With GGA-PBEsol, we obtain for CdZn3O4 (space group P3m1) (+4.5% uniaxial strain along [0001]) a lattice parameter a of 3.238 Å, a cell parameter along the c axis of 11.36 Å, a calculated density of 5.998 g/cm³, a mean distance to the closest neighbouring atom of 1.999 Å, a minimum first-shell coordination distance d_min of O of 1.956 Å and a maximum distance from O to its first-shell neighbors of 2.219 Å.
Calculations on Hf₅MoC₄ (space group #164) (under 6 GPa) with GGA-PBEsol yield a lattice parameter a of 3.190 Å, a cell parameter along the c axis of 15.75 Å, a calculated density of 12.40 g/cm³, a mean distance to the closest neighbouring atom of 2.186 Å, a minimum first-shell coordination distance d_min of C of 2.162 Å and a maximum distance from C to its first-shell neighbors of 2.295 Å.
Calculations on In2GaSbAs2 (space group P3m1) with GGA-PBEsol yield a lattice parameter a of 4.309 Å, a cell parameter along the c axis of 10.63 Å, a calculated density of 5.546 g/cm³, a mean distance to the closest neighbouring atom of 2.615 Å, a minimum first-shell coordination distance d_min of As of 2.582 Å and a maximum distance from As to its first-shell neighbors of 2.647 Å.
With GGA-PBEsol, we obtain for In₂AlP₂Sb (space group #44) (biaxial ε∥ = -2%, (001) plane) a lattice parameter a of 4.103 Å, a unit-cell edge length b of 4.143 Å, a cell parameter along the c axis of 18.23 Å, a calculated density of 4.720 g/cm³, a mean distance to the closest neighbouring atom of 2.507 Å and a minimum first-shell coordination distance d_min of Al of 2.413 Å.
With PBE+U, we obtain for TmEu₂Ir₃Ga₈ (space group #71) a lattice parameter a of 4.285 Å, a unit-cell edge length b of 9.679 Å and a cell parameter along the c axis of 12.89 Å.
With GGA-PBEsol, we obtain for Ba₂BiNbO₆ (space group #123) (under 2 GPa) a lattice parameter a of 4.259 Å, a cell parameter along the c axis of 8.501 Å, a calculated density of 7.241 g/cm³, a mean distance to the closest neighbouring atom of 2.238 Å, a minimum first-shell coordination distance d_min of Ba of 2.996 Å and a maximum distance from Ba to its first-shell neighbors of 3.021 Å.
Calculations on Cd₃F₂Br₄ (space group #139) (biaxial ε∥ = +1.6%, (001) plane) with GGA-PBEsol yield a lattice parameter a of 8.047 Å, a cell parameter along the c axis of 8.444 Å, a calculated density of 4.220 g/cm³, a mean distance to the closest neighbouring atom of 2.410 Å, a minimum first-shell coordination distance d_min of F of 2.111 Å and a maximum distance from F to its first-shell neighbors of 2.111 Å.
With GGA-PBE, we obtain for CuInSn (space group #156) a lattice parameter a of 3.503 Å, a cell parameter along the c axis of 6.231 Å, a calculated density of 7.452 g/cm³ and a mean distance to the closest neighbouring atom of 2.723 Å.
With DFT-LDA, we obtain for VW₂N₃ (space group #155) (biaxial ε∥ = +2.4%, (0001) plane) a lattice parameter a of 4.977 Å, a cell parameter along the c axis of 16.37 Å, a calculated density of 13.07 g/cm³, a mean distance to the closest neighbouring atom of 2.129 Å, a minimum first-shell coordination distance d_min of V of 2.121 Å and a maximum distance from V to its first-shell neighbors of 2.135 Å.
With GGA-PBE, we obtain for Mn21Al2B6 (space group Fm-3m) a lattice parameter a of 10.58 Å.
Calculations on Hf₃Zr₂C₄N (space group #8) with GGA-PBEsol yield a lattice parameter a of 10.81 Å, a unit-cell edge length b of 3.261 Å, a cell parameter along the c axis of 7.987 Å, a calculated density of 10.56 g/cm³, a mean distance to the closest neighbouring atom of 2.288 Å and a cell angle beta (conventional cell) of 119.5 °.
Calculations on Ru₂CoNiAl₄ (space group #166) (uniaxial [0001] strain of +2.4%) with GGA-PBE yield a lattice parameter a of 4.135 Å, a cell parameter along the c axis of 20.84 Å, a calculated density of 6.905 g/cm³, a mean distance to the closest neighbouring atom of 2.528 Å, a minimum first-shell coordination distance d_min of Co of 2.526 Å and a maximum distance from Co to its first-shell neighbors of 2.582 Å.
Calculations on SnSiO4 (space group I41md) with r²SCAN yield a lattice parameter a of 6.371 Å, a cell parameter along the c axis of 5.900 Å, a calculated density of 5.846 g/cm³, a mean distance to the closest neighbouring atom of 1.808 Å, a minimum first-shell coordination distance d_min of Sn of 2.004 Å and a maximum distance from Sn to its first-shell neighbors of 2.049 Å.
With GGA-PBE, we obtain for Ge3Si3N8 (space group Pm) (-0.75% biaxial strain in the (100) plane) a lattice parameter a of 7.887 Å, a unit-cell edge length b of 2.992 Å, a cell parameter along the c axis of 7.839 Å, a calculated density of 4.269 g/cm³, a mean distance to the closest neighbouring atom of 1.767 Å and a minimum first-shell coordination distance d_min of Ge of 1.816 Å.
Calculations on SnGe₄Te₅ (space group #8) (biaxial ε∥ = -1.2%, (001) plane) with r²SCAN yield a lattice parameter a of 7.266 Å, a unit-cell edge length b of 21.01 Å, a cell parameter along the c axis of 4.475 Å, a calculated density of 6.030 g/cm³, a mean distance to the closest neighbouring atom of 2.821 Å and a minimum first-shell coordination distance d_min of Te of 2.798 Å.
With GGA-PBE, we obtain for Sr₂SnZrO₆ (space group #38) (under 4 GPa) a lattice parameter a of 8.174 Å, a unit-cell edge length b of 5.826 Å, a cell parameter along the c axis of 5.826 Å, a calculated density of 5.759 g/cm³, a mean distance to the closest neighbouring atom of 2.210 Å and a minimum first-shell coordination distance d_min of Sr of 2.873 Å.
Calculations on Hf2ZrTi2N5 (space group I4/mmm) (-0.75% biaxial strain in the (001) plane) with GGA-PBEsol yield a lattice parameter a of 3.098 Å, a cell parameter along the c axis of 22.13 Å, a calculated density of 9.601 g/cm³, a mean distance to the closest neighbouring atom of 2.170 Å, a minimum first-shell coordination distance d_min of N of 2.139 Å and a maximum distance from N to its first-shell neighbors of 2.310 Å.
Calculations on PbSnI₆ (space group #146) with r²SCAN+D3(BJ) yield a lattice parameter a of 7.630 Å, a cell parameter along the c axis of 20.14 Å, a calculated density of 5.335 g/cm³, a mean distance to the closest neighbouring atom of 2.930 Å, a minimum first-shell coordination distance d_min of I of 2.886 Å and a maximum distance from I to its first-shell neighbors of 3.246 Å.
Calculations on CaMg₇Si₄ (space group #215) with GGA-PBE yield a lattice parameter a of 6.467 Å, a calculated density of 1.980 g/cm³ and a mean distance to the closest neighbouring atom of 2.779 Å.
Calculations on CuSn (space group P6/mmm) (-1.2% biaxial strain in the (0001) plane) with GGA-PBEsol yield a lattice parameter a of 5.284 Å, a cell parameter along the c axis of 4.631 Å, a calculated density of 8.108 g/cm³, a mean distance to the closest neighbouring atom of 2.686 Å, a minimum first-shell coordination distance d_min of Sn of 2.642 Å and a maximum distance from Sn to its first-shell neighbors of 3.051 Å.
With GGA-PBEsol, we obtain for wurtzite cadmium oxide (biaxial ε∥ = +1%, (0001) plane) a lattice parameter a of 3.674 Å, a cell parameter along the c axis of 5.577 Å, a calculated density of 6.542 g/cm³, a mean distance to the closest neighbouring atom of 2.194 Å, a minimum first-shell coordination distance d_min of Cd of 2.194 Å and a maximum distance from Cd to its first-shell neighbors of 2.227 Å. When unstrained CdO (Fm-3m) is measured, the density is 8.15 g/cm³ (293 K, crystalline).
Calculations on SmV₃Ni₂ (space group #191) with GGA-PBE yield a lattice parameter a of 9.061 Å and a cell parameter along the c axis of 4.022 Å.
With PBE+U, we obtain for Sr₄TiCr₂O₁₀ (space group #44) a lattice parameter a of 3.919 Å, a unit-cell edge length b of 27.94 Å and a cell parameter along the c axis of 3.922 Å.
With DFT-LDA, we obtain for Ni₄GeSi₃ (space group #6) (uniaxial [001] strain of +1.5%) a lattice parameter a of 5.083 Å, a unit-cell edge length b of 3.339 Å, a cell parameter along the c axis of 5.605 Å, a calculated density of 6.836 g/cm³, a mean distance to the closest neighbouring atom of 2.258 Å and a minimum first-shell coordination distance d_min of Ni of 2.236 Å.
Calculations on AlInGa₂O₆ (space group #164) (biaxial ε∥ = -1%, (0001) plane) with GGA-PBEsol yield a lattice parameter a of 3.179 Å, a cell parameter along the c axis of 12.07 Å, a calculated density of 5.930 g/cm³, a mean distance to the closest neighbouring atom of 1.956 Å, a minimum first-shell coordination distance d_min of Ga of 1.836 Å and a maximum distance from Ga to its first-shell neighbors of 2.004 Å.
With GGA-PBEsol, we obtain for TaNb₂CN₂ (space group #156) (biaxial ε∥ = +1.5%, (0001) plane) a lattice parameter a of 3.007 Å, a cell parameter along the c axis of 8.513 Å, a calculated density of 10.13 g/cm³, a mean distance to the closest neighbouring atom of 2.228 Å, a minimum first-shell coordination distance d_min of Nb of 2.219 Å and a maximum distance from Nb to its first-shell neighbors of 2.268 Å.
Calculations on PZT 50/50 (space group #160) (uniaxial [0001] strain of -2%) with GGA-PBEsol yield a lattice parameter a of 5.734 Å, a cell parameter along the c axis of 13.88 Å, a calculated density of 8.183 g/cm³, a mean distance to the closest neighbouring atom of 2.059 Å, a minimum first-shell coordination distance d_min of Pb of 2.457 Å and a maximum distance from Pb to its first-shell neighbors of 2.502 Å.
With GGA-PBEsol, we obtain for V₃CrO₈ (space group #65) (biaxial ε∥ = +1.5%, (001) plane) a lattice parameter a of 6.465 Å, a unit-cell edge length b of 6.490 Å, a cell parameter along the c axis of 5.567 Å, a calculated density of 4.732 g/cm³, a mean distance to the closest neighbouring atom of 1.889 Å and a minimum first-shell coordination distance d_min of Cr of 1.926 Å.
Calculations on HfZrO4 (space group P-4m2) (+1.6% biaxial strain in the (001) plane) with GGA-PBEsol yield a lattice parameter a of 3.626 Å, a cell parameter along the c axis of 5.122 Å, a calculated density of 8.227 g/cm³, a mean distance to the closest neighbouring atom of 2.082 Å, a minimum first-shell coordination distance d_min of Zr of 2.087 Å and a maximum distance from Zr to its first-shell neighbors of 2.087 Å.
With GGA-PBEsol, we obtain for PdNi₃ (space group #225) (under 12 GPa) a lattice parameter a of 5.619 Å, a calculated density of 10.58 g/cm³, a mean distance to the closest neighbouring atom of 2.433 Å, a minimum first-shell coordination distance d_min of Ni of 2.433 Å, a maximum distance from Ni to its first-shell neighbors of 2.433 Å and a relative volume change of -5.093 %.
With GGA-PBEsol, we obtain for IrCu₃N (space group #221) a lattice parameter a of 3.813 Å, a calculated density of 11.89 g/cm³ and a mean distance to the closest neighbouring atom of 2.064 Å.
With GGA-PBE, we obtain for TaReMo₂P₄ (space group #25) (biaxial ε∥ = -1%, (001) plane) a lattice parameter a of 3.166 Å, a unit-cell edge length b of 3.222 Å, a cell parameter along the c axis of 11.47 Å, a calculated density of 9.691 g/cm³, a mean distance to the closest neighbouring atom of 2.457 Å and a minimum first-shell coordination distance d_min of P of 2.449 Å.